Computed values

| crystal | symmetry | case | method | remark | result |
|---|---|---|---|---|---|
| Zn2TaNb3N8 | R-3m | - | GGA-PBEsol | - | Debye characteristic temperature from elastic data 587.5 K |
| InAlPAs | I212121 | Sb substituting for As, 1 in 10 | HSE | - | calculated widest gap in the density of states around E$_F$ 1.880 eV; calculated HOMO-LUMO gap 1.880 eV |
| trigonal Cd$_5$ZnS$_2$Se$_4$ | P31m | - | GGA-PBEsol | - | calculated minimum vertical band gap 0.791 eV |
| stannite Cu$_2$ZnGeSe$_4$ | I$\bar{4}$2m | antimony-on-zinc substitution, 1 of 4 replaced | r²SCAN | - | ΔE$_{sub}$ 2.86 eV |
| Zr$_2$PbC MAX phase | - | neutral vacancy on the carbon sublattice, 32-atom supercell | r²SCAN | - | average outward displacement of the defect's nearest neighbors 0.074 Å; maximum displacement of a host atom from its unrelaxed position 0.075 Å |
| orthorhombic BaHfSe$_3$ | Cmcm | - | HSE | - | calculated energy band gap 1.00 eV |
| NiBiTe | Pmn21 | - | r²SCAN | - | cell parameter a 3.999 Å; b 5.425 Å; c-axis lattice parameter 6.454 Å; theoretical density 9.376 g cm⁻³; nearest-neighbor distance averaged over all atoms 2.610 Å; minimum interatomic distance 2.573 Å |
| tetragonal LaPdAuSn$_2$(100) surface | P4/nmm | film thickness 6.9 Å | r²SCAN | - | E$_{surf}$ 1.01 J m-2 |
| TaMoS4 | P-6m2 | Cl substituting for S (next to 3 Mo), 1 in 16 | rev-vdW-DF2 | - | ΔE$_{sub}$ 0.65 eV |
| monoclinic Bi$_2$Sb$_2$As$_3$P | Cm | - | HSE | doubtful: it includes the strain energy of another functional's geometry | mixing enthalpy with respect to Pm BiSbAs$_2$ and Pm BiSbP$_2$ 4.912 meV/atom |
| trigonal Rb$_2$NaMnH$_6$(11$\bar{2}$0) surface | P$\bar{3}$m1 | film thickness 5.9 Å | HSE | doubtful: two programs disagree under PBEsol | maximum spin magnetic moment on a single atom 1.763 μB |
| RuRh$_4$Pt$_4$ | - | (100) film, ~8 Å thick, indexed on the ordered crystal's axes | vdW-DF3-opt1 | - | calculated energy band gap 0.00 eV |
| tetragonal Ta$_4$Ni$_5$Sn$_5$ | I$\bar{4}$ | - | r²SCAN | - | cell parameter a 9.343 Å; c-axis lattice parameter 5.940 Å |
| SiAs | - | neutral Si vacancy (site 2 of 3) in a sheet, 36-atom cell, As-rich | mBEEF | doubtful: it includes the strain energy of another functional's geometry | defect formation energy 2.17 eV |
| L21 YAu$_2$In(110) surface | - | film thickness 4.9 Å | v2-sregTM | - | calculated energy band gap 0.00 eV |
| hexagonal Hf$_3$Ti$_7$Ga$_3$Sb$_3$ | P$\bar{6}$2m | - | PBEsol+DMFT | - | largest local d moment surviving at long times in the paramagnet 0.225 μB; instantaneous d-shell moment (maximum over sites) 1.658 μB |
| monoclinic PdIn$_2$ | C2/m | - | r²SCAN | - | near-Fermi-level density of states (DOS, window half-width ≈ 0.4 eV) 0.357 states/eV per atom |
| Ti7C2N5 | R-3m | P substituting for N (site 3 of 3), 5% P | GGA-PBEsol | - | near-Fermi-level density of states (DOS, window half-width ≈ 0.4 eV) 0.362 states/eV per atom |
| tetragonal Zr$_2$Ti$_2$CrN$_5$(110) surface | I4mm | film thickness 6.6 Å | r²SCAN | not the ground state | E$_{vac}$ − E$_F$ 2.59 eV |
| VWRhPt | Pmmm | - | HISS | - | near-Fermi-level density of states (DOS, window half-width ≈ 0.4 eV) 0.358 states/eV per atom |
| In3Ga5Se6S2 | P3m1 | neutral Ga vacancy (site 5 of 5), 48-atom cell | r2SCAN+D3(BJ) | - | average outward displacement of the defect's nearest neighbors -0.581 Å; maximum displacement of a host atom from its unrelaxed position 1.180 Å |
| monoclinic MgNiP$_2$O$_7$ | C2 | arsenic-on-oxygen substitution (site 1 of 4), 1 of 21 replaced | HSE | - | calculated widest gap in the density of states around E$_F$ 2.212 eV; calculated HOMO-LUMO gap 2.212 eV; total magnetic moment per cell 7 μB; maximum spin magnetic moment on a single atom 1.778 μB |
| hexagonal Pt$_2$Pd$_7$(10$\bar{1}$0) surface | P$\bar{6}$2m | film thickness 6.6 Å | GGA-PBEsol | - | near-Fermi-level density of states (DOS, window half-width ≈ 0.2 eV) 2.181 states/eV per atom |
| MgHfSn2 | R-3m | (10-10) surface, 3.8 Å film | HSE | doubtful | near-Fermi-level density of states (DOS, window half-width ≈ 0.2 eV) 0.552 states/eV per atom |
| tetragonal Fe$_3$PtNi$_2$(110) surface | P4/mmm | film thickness 5.5 Å | LDA | - | E$_{vac}$ − E$_F$ 4.75 eV |
| monoclinic Bi$_3$GaS$_3$Te$_3$ | Pm | - | vdW-DF3-opt2 | doubtful: it includes the strain energy of another functional's geometry | ΔE$_f$ -0.34 eV atom⁻¹ |
| Na2UF6 | P321 | - | r2SCAN-L | - | maximum spin magnetic moment on a single atom 1.967 μB |
| rhombohedral FeCuO$_3$(0001) surface | R$\bar{3}$ | film thickness 9.1 Å | GGA-PBEsol | not the ground state | E$_{vac}$ − E$_F$ 5.32 eV |
| tetragonal ZrTa$_2$C$_3$ | I4/mmm | - | r²SCAN | - | cell parameter a 3.214 Å; c-axis lattice parameter 13.60 Å; theoretical density 11.56 g cm⁻³; nearest-neighbor distance averaged over all atoms 2.238 Å; minimum interatomic distance 2.222 Å |
| CoPt2Ni | - | (100) film, about 9 Å thick ({110} on the underlying tetragonal axes), with Sn for the outermost Pt | GGA-PBEsol | - | nearest-neighbor distance averaged over all atoms 2.564 Å; z$_{max}$ − z$_{min}$ of the atomic positions 8.062 Å; distance from a substituted site to the nearest host atom in the film 2.642 Å |
| monoclinic K$_2$LiBO$_3$ | C2 | mercury-on-boron substitution, 1 of 4 replaced | GGA-PBEsol | - | total magnetic moment per cell 1 μB; maximum spin magnetic moment on a single atom 0.453 μB |
| tetragonal Rb$_2$FeF$_5$ | P4/mmm | neutral vacancy on the fluorine sublattice (2-fold site), 32-atom supercell | HLE16 | not the ground state | total magnetic moment per cell 19 μB; maximum spin magnetic moment on a single atom 4.079 μB |